{"formula": "NbRuCu", "sg": "I4mm", "xc": "HSE06", "remark": "doubtful: it includes the strain energy of another functional's geometry", "ΔHf [eV atom⁻¹]": -0.19}
{"formula": "Ru2Cu2Zn3Cd", "sg": "Fmmm", "case": "-1% biaxial strain in the (001) plane", "xc": "AM05", "density of states N(E) averaged over approximately EF ± 0.2 eV [states/eV per atom]": 0.385, "strain energy [meV atom⁻¹]": 2.713, "half-trace of the in-plane stress tensor (compression negative) [GPa]": -3.533}
{"formula": "niobium carbide (Nb2C)", "sg": "#164", "xc": "r2SCAN", "ΔHf [eV atom⁻¹]": -0.62, "lab value": "Nb2C (Mo2C type, hexagonal, P63/mmc): formation enthalpy -190 kJ/mol (298 K)"}
{"formula": "hafnium aluminum boride (Hf3Al2B4)", "sg": "#155", "case": "uniaxial [1-100] strain of +0.8%", "xc": "HSE06", "density of states N(E) averaged over approximately EF ± 0.2 eV [states/eV per atom]": 0.112, "strain energy [meV atom⁻¹]": 0.747, "uniaxial stress (+ tensile, − compressive) [GPa]": 2.471}
{"formula": "TaPdSi", "sg": "P-62m", "xc": "LDA", "remark": "doubtful: it includes the strain energy of another functional's geometry", "ΔHf [eV atom⁻¹]": -0.60}
{"formula": "SrCaBi2F10", "sg": "C2", "xc": "PBEsol", "remark": "doubtful: the cell and its end members may not have kept one structure", "energy relative to the composition-weighted average of SrBiF5 and CaBiF5 in their C2/c forms [meV atom⁻¹]": 2.066}
{"formula": "Hf2AgNi3Al2", "sg": "P-4m2", "xc": "r2SCAN", "mass density [g/cc]": 9.769, "nearest-neighbor distance averaged over all atoms [Å]": 2.644, "a-axis lattice constant [Å]": 4.333, "unit-cell edge length c [Å]": 6.291, "avg. NN distance at the Ag site (8 neighbors) [Å]": 2.729}
{"formula": "indium aluminum selenide (InAl2Se3)", "sg": "#12", "case": "using the InAl2Te3 cell parameters", "xc": "r²SCAN+D3(BJ)", "nearest-neighbor distance averaged over all atoms [Å]": 2.513, "avg. NN distance at the Se site (3 neighbors) [Å]": 2.596}
{"formula": "Y-Rh-In-Al compound YRhInAl4", "sg": "#123", "xc": "AM05", "remark": "doubtful: it includes the strain energy of another functional's geometry", "ΔHf [eV atom⁻¹]": -0.59}
{"formula": "calcium indium tin hydride (CaInSnH)", "sg": "#156", "xc": "PET-MAD-S 1.6 (machine-learned potential)", "B0 [GPa]": 39}
{"formula": "rubidium yttrium sulfide (RbYS2)", "sg": "#160", "xc": "PBEsol", "lowest ω_opt(Γ) (< 0 if imaginary) [cm⁻¹]": 72.46, "directionally averaged lattice thermal conductivity κL at 300 K [W/(m·K)]": 3.941, "κL perpendicular to c at 300 K [W/(m·K)]": 4.799, "lattice thermal conductivity parallel to c (300 K) [W/(m·K)]": 2.226, "orientation-averaged phonon thermal conductivity at 300 K for isotopically pure material [W/(m·K)]": 3.978}
{"formula": "Mo3WO12", "sg": "P1", "case": "+3% biaxial strain in the (001) plane, other dimensions held", "xc": "HISS+SOC", "calculated lowest direct bandgap [eV]": 3.546, "strain energy [meV atom⁻¹]": 11.87, "half-trace of the in-plane stress tensor (compression negative) [GPa]": 5.060}
{"formula": "La-Cd-Cu compound La2CdCu", "sg": "#38", "xc": "HSE06", "ΔHf [eV atom⁻¹]": -0.19}
{"formula": "CdBeSSe", "sg": "Cm", "xc": "r2SCAN", "ΔHf [eV atom⁻¹]": -0.81}
{"formula": "calcium thallium telluride (CaTl2Te4)", "sg": "#66", "xc": "AM05", "remark": "doubtful: it includes the strain energy of another functional's geometry", "ΔHf [eV atom⁻¹]": -0.46}
{"formula": "B5N2P2As", "sg": "#44", "xc": "LDA", "hole conductivity effective mass (directional harmonic mean) [m_0]": 0.285}
{"formula": "STe2", "sg": "#69", "xc": "HSE06+D3(BJ)", "calculated band gap [eV]": 0.00}
{"formula": "Ga3AlN4", "sg": "Amm2", "case": "+3% uniaxial strain along [001], other dimensions held", "xc": "PET-OMat-S (machine-learned potential)", "strain energy [meV atom⁻¹]": 8.325, "uniaxial stress (+ tensile, − compressive) [GPa]": 7.676}
{"formula": "silver indium aluminum fluoride (AgIn2AlF6)", "sg": "#225", "xc": "PET-MAD-S 1.6 (machine-learned potential)", "cell volume per atom [A^3/atom]": 15.2}
{"formula": "lanthanum yttrium copper oxide (LaYCu2O4)", "sg": "#164", "xc": "AM05", "calculated band gap [eV]": 2.61}
{"formula": "Nb2AlC", "sg": "R-3m", "case": "+3% biaxial strain in the (0001) plane", "xc": "HSE06", "density of states N(E) averaged over approximately EF ± 0.2 eV [states/eV per atom]": 0.377, "Fermi velocity averaged over the Fermi surface [10⁵ m/s]": 5.638, "strain energy [meV atom⁻¹]": 24.44, "half-trace of the in-plane stress tensor (compression negative) [GPa]": 8.958}
{"formula": "ordered ZrTe0.25S0.75", "sg": "#25", "xc": "MACE-MPA-0 (machine-learned potential)", "Debye temperature from elastic constants [K]": 417.7}
{"formula": "ordered Mg0.5Hg0.5O", "sg": "#166", "xc": "WC", "cell volume per atom [A^3/atom]": 13.4}
{"formula": "Mg3Cu2In", "sg": "P4/mmm", "xc": "r²SCAN+SOC", "density of states N(E) averaged over approximately EF ± 0.2 eV [states/eV per atom]": 0.286}